When the initial uptake of HfCl4 after the inhibitor trimethoxy(propyl)silane (100 Pa; a full layer wherever it stays) on TiN(111) with a monolayer of O occupying the next N sites and an H:O ratio of 1:3 in that layer, versus amorphous SiO₂ with 4.1 OH per nm² (partial pressure of the precursor: 10 Pa) is calculated with transition-state theory on r²SCAN+rVV10 (no better than guessing on published processes) (remark: this method missed its lab check on sticking probabilities; first steps on ideal surfaces, not a film's selectivity; one patch of a glass that a learned potential made; the slab has a lower form; this approach missed its lab check on selectivity; uptake on oxidised TiN may be too high), the log₁₀ of the uptake-rate ratio of oxidized TiN to SiO₂ at 150 °C is -5.7, the log₁₀ of the uptake-rate ratio of oxidized TiN to SiO₂ at 250 °C is -5.7 and the log₁₀ of the uptake-rate ratio of oxidized TiN to SiO₂ at 350 °C is 0.0.